Computed values

MgBeSi2P4 [P21] by DFT-HSE06 -> magnetization M 0.0 μ_B/atom
Sr11Pb4Ti10O35 [P1] by DFT-r2SCAN -> magnetization M 0.0 μ_B/atom
monoclinic La₃InGa₂N₆ [Cc] by r²SCAN+rVV10 -> magnetization M 0.0 μ_B/atom
triclinic Hf₃₁RuO₆₄ [P1] by DFT-r2SCAN (remark: the magnetic order is undecided) -> magnetization M 0.0 μ_B/atom
triclinic InAlSi₂Se₄S₂ [P1] by r²SCAN+rVV10 -> magnetization M 0.0 μ_B/atom
cubic MgRh₂S₄ [Fd3̄m] by r²SCAN+rVV10 -> magnetization M 0.0 μ_B/atom
cubic Ca₂Ni₃O₈ [P4₃32] by r²SCAN+U+rVV10 -> magnetization M 0.0 μ_B/atom
monoclinic GeSb₇ [Pm] by DFT-r2SCAN -> magnetization M 0.0 μ_B/atom